r²SCAN+rVV10 predicts that Sn2P2O7 [P-1, #2] has a Pugh's ratio B/G of 1.12, a longitudinal wave speed cL of 3.07 km/s, a transverse sound velocity of 1.96 km/s, an average speed of sound of 2.16 km/s, a θ_Debye of 258 K and a theoretical minimum κL of 0.63 W/m-K.
r²SCAN+U predicts that K2LiVF6 [Fm-3m, #225] has a Nv at 300 K of 1e+21 cm^-3 and a valence-band separation Ev1 − Ev2 within the VBM spin channel of 0.00 eV.
r2SCAN gives Hf3Co8Ga [R3m, #160] an electron occupation of the 4p subshell per gallium atom of 2.6 and an occupied Ga 4p band center relative to the Fermi level of -3.84 eV.
r²SCAN+rVV10 shifted to the HSE06 gap predicts that Y2Te3 [R-3, #148] has a refractive index for 589 nm light polarised normal to the c axis of 3.45 and a refractive index n in the crystallographic c direction at λ = 589 nm of 3.60.
r²SCAN+rVV10 gives KHgNbBr6 [P-31c, #163] a volume per atom of 36 Å³ per atom.
r2SCAN predicts that Sr2AlGe [P2_1/m, #11] has a Sr 4d PDOS at EF (states/eV/Sr atom) of 0.48, an Al 3p PDOS at EF (states/eV/Al atom) of 0.76, a Ge 4s PDOS at EF (states/eV/Ge atom) of 0.006 and a Ge 4p PDOS at EF (states/eV/Ge atom) of 0.29.
r2SCAN predicts that La3Ir4Ga7 [C2/m, #12] has a Fermi-level density of states of 0.47 per eV per atom.
r2SCAN predicts that Ba3Ga2SnGe [Imm2, #44] has a NN Ga–Ga separation of 2.45 Å, a distance between the nearest gallium and germanium atoms of 2.64 Å, a distance between the nearest gallium and tin atoms of 2.72 Å, a distance between the nearest barium and gallium atoms of 3.46 Å and a distance between the nearest barium and tin atoms of 3.56 Å.
r2SCAN gives MgTi2Co2Ir2Al [P-4m2, #115] a Mg-site Vzz of 0.08 ×10²¹ V/m², an asymmetry parameter of the electric field gradient at Mg of 0.96, an unsigned quadrupole coupling constant (QCC) of Mg of 0.404 MHz, a frequency of the uppermost Mg NQR line of 0.107 MHz, an Al-site Vzz of 0.04 ×10²¹ V/m² and an asymmetry parameter of the electric field gradient at Al of 0.43.
r²SCAN+rVV10 gives CsGd2CuSeS3 [Cmcm] a Se-site Vzz of -4.09 ×10²¹ V/m² and an asymmetry parameter of the electric field gradient at Se of 0.46.
r²SCAN+rVV10 predicts that C6H5N3OS [P2_1, #4] has a conduction-band density-of-states effective mass of 12 m₀, a Nc at 300 K of 1.1e+21 cm^-3, an energy separation to the next conduction band of 0.03 eV, an effective hole mass of 10 m₀, a DOS effective mass m*_DOS (holes) of 12 m₀ and a Nv at 300 K of 1e+21 cm^-3.
r2SCAN gives Ca2Cu4AgGe3 [P-4m2] a reflectance at 450 nm of 48 %, a reflectance at 550 nm of 56 %, a reflectance at 633 nm of 66 % and a reflectance at 650 nm of 66 %.
r²SCAN+U predicts that LiMn2SbO6 [R3, #146] has a fully spin-polarised energy range at the top of the valence band of 1.90 eV and an opposite-spin conduction band edge above the CBM of 1.01 eV.
r²SCAN+rVV10 gives K3Mg2USe6 [C2/m, #12] a volume per atom of 27 Å³ per atom.
r²SCAN+U gives KNiPO4 [Pna2_1, #33] a TN of 15 K, a magnetic ordering temperature in the mean-field approximation of 27 K, a Curie-Weiss temperature θCW of -19 K, a spin-wave bandwidth of 7.8 meV, a highest magnon speed of 2.4 km/s and a velocity of the slowest spin waves of 1.9 km/s.
r2SCAN gives BaCr2AsO10 [P-1, #2] a shear modulus of elasticity of 18.0 GPa, a Young's modulus (Y) of 46.2 GPa, a Poisson's ratio of 0.29, a ρ of 3.82 g/cm³, a bulk modulus of 34.1 GPa and an elastic anisotropy (universal index) of 0.67.
r2SCAN gives CaV3Sb4 [Fmmm, #69] a calculated E_gap of 0.0 eV.
r2SCAN gives PrOs4As12 [Im-3, #204] a lightness (L*) of 72, a CIELAB a* of 2, a CIE b* of -3 and a CIELAB chroma C* of 3.
r²SCAN+rVV10 shifted to the HSE06 gap gives K3Ag3CdBr8 [R-3m, #166] a long-wavelength limit of the optical refractive index n∞ of 1.85, an optical permittivity ε_opt of 3.42, a real part of the complex refractive index at 589 nm of 1.89, a Δn (long-wavelength limit) of 0.027, a Δn(589 nm) of 0.031 and an Abbe number (νd) of 29.
r2SCAN gives VCrB4 [P6/mmm, #191] an imaginary part of the dielectric constant due to interband transitions at 3 eV of 13 and an imaginary part of the dielectric constant due to interband transitions at 5 eV of 7.9.
r2SCAN predicts that Y5RuPt2 [Pbam, #55] has a density of states at the Fermi level with spin-orbit coupling of 0.59 per eV per atom and an atomisation energy per atom including spin-orbit effects of 5.41 eV/atom.
r2SCAN gives ScMg2Cu [Cmcm, #63] a bulk modulus B0 of 60 GPa.
r2SCAN predicts that Y2Mg3Co2 [Cmmm, #65] has a volume per atom of 22 Å³ per atom.
r2SCAN gives VFe4 [I4/m, #87] a ρλ along the worst axis of 14.7 ×10⁻¹⁶ Ω m² and a transport spin polarization of 16 %.
r2SCAN gives Ba3ScTe2O9 [P-3m1, #164] a reflectance at 450 nm of 21 %, a reflectance at 550 nm of 16 %, a reflectance at 633 nm of 15 % and a reflectance at 650 nm of 15 %.
r2SCAN predicts that Sr3CaMg8 [R3m, #160] has an interband ε2 averaged over 800–2500 nm of 36.
r2SCAN gives Y3Mg3Pt2Ga [P-62m] a reflectance at 450 nm of 55 %, a reflectance at 550 nm of 59 %, a reflectance at 633 nm of 58 % and a reflectance at 650 nm of 60 %.
r2SCAN gives CaY2Ga9 [P4/mmm] an imaginary part of the dielectric constant due to interband transitions at 3 eV of 11 and an imaginary part of the dielectric constant due to interband transitions at 5 eV of 5.3.
r²SCAN+rVV10 predicts that Y4SnSb2Se [P2/m, #10] has an average QTAIM atomic volume of Y of 16.9 Å3, an average QTAIM atomic volume of Sn of 41.3 Å3, an average QTAIM atomic volume of Sb of 41.4 Å3 and an average QTAIM atomic volume of Se of 34.8 Å3.
r2SCAN predicts that Ag3TiS4 [I-42m] has a formation enthalpy of -0.6 eV/atom.
r²SCAN+rVV10 shifted to the HSE06 gap predicts that C12H44Cl12In2N6O4 [P-1, #2] has a lowest photon energy with direct absorption coefficient α_dir ≥ 1 μm⁻¹ of 5.71 eV, a calculated onset energy in excess of the band gap Eg of 0.25 eV, a lowest photon energy with direct absorption coefficient α_dir ≥ 10 μm⁻¹ of 5.93 eV, a 589 nm absorption coefficient due to k-conserving transitions of 0.00 per μm and an ideal solar conversion efficiency of a 0.5 micron thick PV cell without phonon-assisted absorption of 0.0 %.
r2SCAN predicts that MgAu3Zn2 [Cmmm, #65] has a distance between the nearest gold and zinc atoms of 2.68 Å and a distance between the nearest magnesium and gold atoms of 2.78 Å.